DFT results

Compound  System  Functional  Remark  Result
silicon–manganese neutral-atom pair in isolation  lowest electronic state found, spin-unrestricted  scalar-relativistic MP2  less sure, as one determinant describes the pair poorly; unlike r2SCAN's  number of unpaired electrons (nα − nβ) at r = 1.3 Å 1
titanium–indium neutral-atom pair in isolation  lowest electronic state found, spin-unrestricted  scalar-relativistic r²SCAN  -  number of unpaired electrons (nα − nβ) at r = 0.3 Å 1; number of unpaired electrons (nα − nβ) at r = 0.35 Å 3; number of unpaired electrons (nα − nβ) at r = 0.4 Å 3; number of unpaired electrons (nα − nβ) at r = 0.45 Å 3; number of unpaired electrons (nα − nβ) at r = 0.5 Å 3; number of unpaired electrons (nα − nβ) at r = 0.6 Å 3
technetium–platinum neutral-atom pair in isolation  lowest electronic state found, spin-unrestricted  scalar-relativistic r²SCAN  -  number of unpaired electrons (nα − nβ) at r = 1.5 Å 1; number of unpaired electrons (nα − nβ) at r = 1.6 Å 1; number of unpaired electrons (nα − nβ) at r = 1.8 Å 5; number of unpaired electrons (nα − nβ) at r = 2 Å 5; number of unpaired electrons (nα − nβ) at r = 2.2 Å 5
fluorine–tungsten neutral-atom pair in isolation  lowest electronic state found, spin-unrestricted  scalar-relativistic MP2  unlike r2SCAN's  number of unpaired electrons (nα − nβ) at r = 1.6 Å 3
copper–lutetium neutral-atom pair in isolation  lowest electronic state found, spin-unrestricted  scalar-relativistic r²SCAN  -  number of unpaired electrons (nα − nβ) at r = 1.4 Å 2; number of unpaired electrons (nα − nβ) at r = 1.5 Å 2; number of unpaired electrons (nα − nβ) at r = 1.6 Å 2; number of unpaired electrons (nα − nβ) at r = 1.8 Å 2; number of unpaired electrons (nα − nβ) at r = 2 Å 0.00; number of unpaired electrons (nα − nβ) at r = 2.2 Å 0.00
cobalt–lutetium neutral-atom pair in isolation  lowest electronic state found, spin-unrestricted  scalar-relativistic Hartree-Fock  unlike r2SCAN's  number of unpaired electrons (nα − nβ) at r = 1.6 Å 2; number of unpaired electrons (nα − nβ) at r = 1.8 Å 2
boron–nickel neutral-atom pair in isolation  lowest electronic state found, spin-unrestricted  scalar-relativistic r²SCAN  -  number of unpaired electrons (nα − nβ) at r = 0.1 Å 3; number of unpaired electrons (nα − nβ) at r = 0.125 Å 3; number of unpaired electrons (nα − nβ) at r = 0.15 Å 3; number of unpaired electrons (nα − nβ) at r = 0.2 Å 3; number of unpaired electrons (nα − nβ) at r = 0.25 Å 3; number of unpaired electrons (nα − nβ) at r = 0.3 Å 3
an isolated pair of neutral Al and Sc atoms  lowest electronic state found, spin-unrestricted  scalar-relativistic ωB97M-V  unlike r2SCAN's  number of unpaired electrons (nα − nβ) at r = 1.1 Å 0.00; number of unpaired electrons (nα − nβ) at r = 1.8 Å 0.00; number of unpaired electrons (nα − nβ) at r = 2 Å 4
an isolated pair of neutral Ar and Re atoms  lowest electronic state found, spin-unrestricted  scalar-relativistic r²SCAN  -  number of unpaired electrons (nα − nβ) at r = 1.3 Å 3; number of unpaired electrons (nα − nβ) at r = 1.4 Å 3; number of unpaired electrons (nα − nβ) at r = 1.5 Å 3; number of unpaired electrons (nα − nβ) at r = 1.6 Å 3; number of unpaired electrons (nα − nβ) at r = 1.8 Å 3; number of unpaired electrons (nα − nβ) at r = 2 Å 5
an isolated pair of neutral V and Hg atoms  lowest electronic state found, spin-unrestricted  scalar-relativistic LDA  unlike r2SCAN's  number of unpaired electrons (nα − nβ) at r = 0.4 Å 1; number of unpaired electrons (nα − nβ) at r = 0.6 Å 1
zinc–yttrium neutral-atom pair in isolation  lowest electronic state found, spin-unrestricted  scalar-relativistic MP2  unlike r2SCAN's  number of unpaired electrons (nα − nβ) at r = 0.6 Å 3; number of unpaired electrons (nα − nβ) at r = 1.1 Å 1; number of unpaired electrons (nα − nβ) at r = 1.2 Å 1; number of unpaired electrons (nα − nβ) at r = 1.3 Å 1; number of unpaired electrons (nα − nβ) at r = 1.4 Å 1; number of unpaired electrons (nα − nβ) at r = 1.5 Å 1
an isolated pair of neutral Be atoms  lowest electronic state found, spin-unrestricted  scalar-relativistic r²SCAN  spin-contaminated, so the true ground state's may differ  number of unpaired electrons (nα − nβ) at r = 2 Å 0.00; number of unpaired electrons (nα − nβ) at r = 2.2 Å 0.00
cesium–hafnium neutral-atom pair in isolation  lowest electronic state found, spin-unrestricted  scalar-relativistic MP2  unlike r2SCAN's  number of unpaired electrons (nα − nβ) at r = 1.3 Å 1; number of unpaired electrons (nα − nβ) at r = 1.4 Å 3
an isolated pair of neutral Kr and Tl atoms  lowest electronic state found, spin-unrestricted  scalar-relativistic ωB97M-V  unlike r2SCAN's  number of unpaired electrons (nα − nβ) at r = 0.7 Å 1
single uncharged barium atom in free space  lowest spin-unrestricted state found  scalar-relativistic r²SCAN  -  net number of unpaired spins 0.00; highest occupied orbital energy -3.21 eV
an isolated pair of neutral H and Ar atoms  lowest electronic state found, spin-unrestricted  scalar-relativistic r²SCAN  -  number of unpaired electrons (nα − nβ) at r = 1.2 Å 1; number of unpaired electrons (nα − nβ) at r = 1.3 Å 1; number of unpaired electrons (nα − nβ) at r = 1.4 Å 1; number of unpaired electrons (nα − nβ) at r = 1.5 Å 1; number of unpaired electrons (nα − nβ) at r = 1.6 Å 1; number of unpaired electrons (nα − nβ) at r = 1.8 Å 1